First-principles data

Formula & Symmetry & Case & Method & Remark & Result \\
\hline
amorphous In-Ga-Zn oxide (In:Ga:Zn = 2:1:2) & - & O atom (bonded to 2 Ga and 2 Zn; 3.45 Å from the defect) at an O vacancy (charge 0; the missing O was bonded to 1 In, 1 Ga and 1 Zn; nearest metals Ga at 1.7 Å, Zn at 1.8 Å, Zn at 2.6 Å, In at 2.9 Å and Ga at 3.7 Å) & r²SCAN & not checked against measurements; a learned potential made the glass; with the core hole its sign may differ & initial-state O 1s core-level shift (CLS) from the mean O binding energy in the defect-free film -0.01 eV; initial-state oxygen 1s core-electron binding energy minus that of the same atom without the defect -0.17 eV \\
Hf1 O2 & Pca2$_1$ & nitrogen–nitrogen complex (N$_{O}$–N$_{O}$), charge +3, spin 1/2, on the O site with 3 Hf at a mean 2.10 Å and the O site with 4 Hf at a mean 2.18 Å, about C1 symmetry, nucleus: O with 4 Hf at 2.14 to 2.28 Å, 4.39 Å from the atom with the most spin & HSE06 & the electron may be partly the host's own; the sign means little, as η is near 1 & ¹⁷O C$_Q$ -0.62 MHz; asymmetry parameter η 0.90 \\
H adatom on the Ir(211) surface with an initial B areal density of 3.7 nm⁻² & - & cell cross-section 1.09 nm^2 & rev-vdW-DF2 & this method missed its lab check on clean surfaces & formation energy referenced to gas-phase H$_2$ -0.71 eV; weakening of adsorption relative to the clean surface (positive if weaker) 0.06 eV \\
VN & P-6m2 & La migration by the vacancy mechanism, on V's site, paired with a vacancy of V, rich limits set by the pure elements or spontaneous vacancies, ignoring other compounds & optB86b-vdW on r2SCAN geometries & the same calculation in r2SCAN missed its lab check; a structure wasn't relaxed in its final electronic state; diffusion in real samples may be far faster & diffusion activation energy at the equilibrium vacancy concentration under V-rich conditions 5.96 eV; diffusion activation energy at the equilibrium vacancy concentration under N-rich conditions 3.23 eV \\
amorphous indium gallium zinc oxide with an atomic ratio of In:Ga:Zn = 3:1:2 & - & O atom (bonded to 1 In, 1 Ga and 2 Zn; 3.45 Å from the defect) at an O vacancy with one H 2.3 Å away (charge -1; as H on metal; the missing O was bonded to 3 In and 1 Ga; the metals nearest to the vacant site are Ga at 1.8 Å, In at 2.1 Å, In at 2.3 Å, In at 2.7 Å and Zn at 3.0 Å) & LAK on r2SCAN geometries & such values missed their lab check; a learned potential made the glass; the structure isn't a minimum in HSE06; it may ionize in a larger cell; metals trap two of the electrons, and in HSE06 such forms are almost never as stable as charge +1 & ¹⁷O C_Q -2.36 MHz \\
bare β-Si3N4(0001) & - & surface N atom (bonded to 2 Si, and to Al of the adsorbate; 0.2 Å below the adsorbate-free surface's top heavy atom) beside intact adsorbed AlEt3, coverage 0.67 per nm² & HSE06 ΔSCF on r2SCAN+rVV10 geometries & its lab check passed, but had no case like this; the surface is metastable, as it has a lower form; at best metastable, as a reacted form is lower & binding energy E$_b$ of the nitrogen 1s level with respect to the vacuum level of the surface without adsorbates (calibrated to one measured line) 403.02 eV; ΔBE(N 1s) vs. the substrate peak 0.36 eV \\
amorphous indium gallium zinc oxide with an atomic ratio of In:Ga:Zn = 3:1:1 & - & In atom (bonded to 6 O; 3.66 Å from the defect) at an O vacancy (charge 0; the missing O was bonded to 2 In and 1 Ga; nearest metals In at 1.4 Å, Ga at 1.8 Å, In at 2.9 Å, In at 3.3 Å and Zn at 3.5 Å) & r²SCAN & such values missed their lab check, which had only other elements; a learned potential made the glass; includes a lasting rearrangement of the glass & C_Q(¹¹⁵In) -160 MHz; electric field gradient asymmetry parameter 0.56 \\
(100)-oriented Si$_{0.5}$Ge$_{0.5}$ with a bare surface (tilted dimers, p(2×2) superstructure) & - & surface Si atom (bonded to Si and 2 Ge, and to Cl and Ti of the adsorbate; 0.7 Å below the adsorbate-free surface's top heavy atom) beside reacted TiCl4 (split into Cl3Ti (on Ge and Si) and Cl (on Si)), θ = 0.82 nm⁻² & HSE06 ΔSCF on r2SCAN+rVV10 geometries & its lab check passed, but had no case like this; one random arrangement of the alloy; other products may be lower & binding energy E$_b$ of the silicon 2p3/2 level with respect to the vacuum level of the surface without adsorbates (calibrated to one measured line) 105.15 eV; ΔBE(Si 2p3/2) vs. the substrate peak 0.92 eV \\
chlorinated α-Al2O3(0001), with 5.1 terminal Cl and 5.1 bridging OH per nm² & - & recoil ejection of Cl from the surface, kick along the outward normal to the Cl atom, which has 1 Cl-Al bond to the surface and is outermost, 1.37 nm² cell at 0 K & HSE06 on r2SCAN geometries & not checked against measurements & rigid dissociation energy for loss of neutral Cl (no atoms relaxed) 5.33 eV \\
hydrogen interstitial defect in amorphous In-Ga-Zn oxide of metal composition In:Ga:Zn = 1:1:2 & - & number of atoms: 162, sample index: 1 & HISS + transition-state theory with r2SCAN prefactors & a learned potential made the glass; the activation energy is too high, to judge by measurements & log D (base 10, D in cm²/s) for the +1 charge state at 100 °C -19.6; log D (base 10, D in cm²/s) for the +1 charge state at 200 °C -15.2 \\
polar orthorhombic (Pca21) Hf0.5Zr0.5O2 with Be on 3.12% of the cation sites and compensating vacancies on 1.56% of the O sites & - & (111) film at -2% biaxial strain, one quasi-random Zr16Hf15BeO63 cell, uniform polarization reversal through the tetragonal structure & GGA-PBEsol & not checked against measurements; the tetragonal structure is distorted & energy barrier for polarization reversal 34.1 meV per formula unit; reaction energy of polarization switching, E$_{final}$ − E$_{initial}$, without dopant rearrangement 17.2 meV per formula unit; P$_{sp}$ (half the switching charge along c) 46.3 μC/cm² \\
F⁻-induced Si–Ge bond scission in the SiGe model cluster Si(GeH$_3$)(OH)$_2$-GeH$_3$ in water & - & 4 extra explicit H2O, [etchant] = 1 M, associative pathway & PBE0-D3(BJ)/SMD//B3LYP-D4 & this method missed its lab check; ωB97M-V's barriers for Ge and SiGe are far above those from measured etch rates & ΔG‡(25 °C, largest rise from reactants or any earlier minimum) 35.9 kJ/mol; log10 of the pseudo-first-order Eyring rate constant per bond in s⁻¹ at 25 °C and 1 mol/L etchant 6.5 \\
Ti(N(CH3)2)2Cl2 adsorbed on Al-terminated γ-TiAl(110) precovered with 3.7 N(CH3)2 per nm² & - & cell cross-section 1.37 nm^2 & rev-vdW-DF2 & this method missed its lab check on clean surfaces; it binds differently on the clean surface & weakening of adsorption relative to the clean surface (positive if weaker) 1.74 eV \\
hydroxylated anatase TiO$_2$(001), OH_t density = 4.7 nm⁻² (t = terminal) & - & reaction O-Ti(NEtMe)3* + H2O → O-Ti(NEtMe)2(OH)* + HNEtMe (co-reactant's ligand exchange; following O-H* + Ti(NEtMe)4 → O-Ti(NEtMe)3* + HNEtMe; the grafted Ti is bonded to one O of the surface), periodic surface cell, 1.28 nm² & HSE06-D3(BJ)//r2SCAN+rVV10 & not checked against measurements; the starting surface has a lower form & energy of adsorption before reaction, with negative values for bound states -0.27 eV; overall reaction energy, from separated reactants to separated products -0.49 eV; reaction energy to the adsorbed product state, referenced to the separated reactants, before desorption -0.78 eV; energy needed to release the adsorbed product into the gas phase 0.29 eV \\
CCHCHC(ads) on RuAl(110) with Al/Ru termination & - & - & RPBE//rev-vdW-DF2 & the same calculation in rev-vdW-DF2 missed its lab check & formation energy w.r.t. CH$_4$(g) + H$_2$(g) 5.45 eV \\
an intermediate of the gas-phase ligand exchange Ru(CH3)Cp(CO)2 + AlCl3 → Ru(CH3)Cl(CO)2 + AlCpCl2 & - & singlet, with both the old and the new bonds & PW6B95-D3(BJ)//ωB97X-D3(BJ) & not checked against measurements & enthalpy relative to the separated reactants at 298 K -24.8 kJ/mol \\
Ni1 Si1 & Pnma & F-O pair (F off-centre on a vacant Si site and O off-centre on a vacant Ni site), MnP type structure, 96-site supercell, 4.93 Å apart, on lattice sites 3.75 Å apart, sharing no host neighbours, F beside 3 Ni, O beside 3 Si & r²SCAN & not checked against measurements; may include binding to the vacancies beside the guests; the interaction reaches far, so further shells and periodic images may matter & E$_b$ (positive if bound) 0.099 eV \\
Q³ α-cristobalite SiO$_2$(101) surface (4.9 SiOH nm⁻²) & - & band of the O-H stretch of hydrogen-bonded OH bonded to Hf and Si (one mode per cell) at the reacting site after the step O-HfCl3* + H2 → O-HfHCl2* + HCl (earlier: HfCl4 binds at O-H and loses Cl as HCl), supercell cross-section 1.6 nm² & rev-vdW-DF2 & such values missed their lab check in r2SCAN+rVV10; the product may have lower forms & vibrational frequency in the harmonic approximation 3409 cm-1 \\
interstitial H near the interface of ZrO$_2$/SiO$_2$ on Si(001) & - & interface 2, first SiO$_2$/ZrO$_2$ contact, site 0.4 Å inside a-ZrO$_2$, coordinated by 1 O at q = +1, by 2 Zr at q = -1 & r²SCAN & one site in one model; one charge is only metastable; the H stays a proton, with its electrons on the stack's own atoms; its depth differs with its charge; the same calculation in HSE06 missed its lab check & energy of the 0/-1 charge transition level above the valence-band maximum of silicon -0.64 eV \\
glassy Si$_4$O$_5$N$_2$ & - & reaction Si-N + HBr → Si-Br + H-N of one molecule with one Si-N bond, one typical 1.73 Å Si–N bond, bonded neighbours: 2 O and 2 N for the target Si, 3 Si for the outgoing N, whose back-bonds lie at 107° and 129° to the bond & r2SCAN on r2SCAN+rVV10 geometries & barely checked against measurements; a learned potential made the glass; probably about 0.2 eV too low, to judge by coupled cluster on molecules; the highest of 2 saddles; the attacked bond doesn't fully break & saddle-point energy (isolated molecule + pristine glass taken as zero) 1.95 eV; E$_a$ (from the molecule's lowest state next to the bond) 2.05 eV \\
Rh(acac)3 adsorbed on Rh(211) precovered with 0.6 CH3 per nm² & - & 1.78 nm² cell, acac: acetylacetonate & RPBE//rev-vdW-DF2 & the same calculation in rev-vdW-DF2 missed its lab check on clean surfaces & adsorption energy E$_{ads}$ (negative = bound) 0.08 eV; weakening of adsorption relative to the clean surface (positive if weaker) 0.06 eV \\
aqueous [Sn(C$_6$H$_4$O$_2$)(OH)]⁻ ion & - & distorted trigonal pyramidal, singlet, ligand bound by 2 phenolic O; ligand, in any protonation state: catecholate & ωB97M-V/SMD//B3LYP-D4 with no outer waters & - & highest occupied orbital eigenvalue ε$_H$ -7.367 eV; lowest unoccupied molecular orbital (LUMO) energy (state may be diffuse) 0.978 eV; solvation energy from a continuum solvent model -248.2 kJ/mol; dipole moment μ about the centre of mass 4.94 D \\
one F atom on free-standing graphene with a six-atom hole (one ring) whose 6 rim atoms each carry one F & - & at the landing position & HSE06-D3(BJ) on r2SCAN+rVV10 geometries & - & net magnetic moment 1 μ_B \\
amorphous indium-gallium oxide (1:2 In:Ga) & - & Ga atom (bonded to 4 O; 2.89 Å from the defect) at an O vacancy holding one H (charge -1; as H on metal; the missing O was bonded to 2 In and 1 Ga; nearest metals In at 1.6 Å, Ga at 1.8 Å, In at 2.5 Å, Ga at 3.1 Å and Ga at 3.3 Å) & HSE06 on r2SCAN geometries & such values missed their lab check; a learned potential made the glass; metals trap two of the electrons, and in HSE06 such forms are almost never as stable as charge +1 & C_Q (e²qQ/h) of ⁷¹Ga -15.8 MHz \\